Calculated properties

PBEsol run on orthorhombic Si₂GeO₆ (space group C222, no. 21) (remark: doubtful: the cell and its end members may not have kept one structure) finished: ΔE_mix vs. P6222 SiO₂ and P6222 GeO₂ = 3.328 meV/atom